DFT results

bulk Ge (Fd-3m) containing Ti_Ge defects at a site fraction of 0.781% (3.4×10²⁰ cm⁻³), periodic array of neutral dopants, at the undoped r2SCAN lattice, no spin-orbit coupling, conduction band edge taken at L by r2SCAN meta-GGA (remark: not checked against measurements) -> Γ-valley offset from the conduction band edge in the undoped material -0.062 eV, Δ(EΓ − Ec) of the Γ conduction valley on doping 0.006 eV, energy of the conduction-band valley 0.81 of the way from the zone centre to X in the undoped crystal, measured from the conduction-band edge 0.346 eV, doping-induced shift of the conduction band valley at 0.81 of the way from Γ to X relative to the band edge 0.010 eV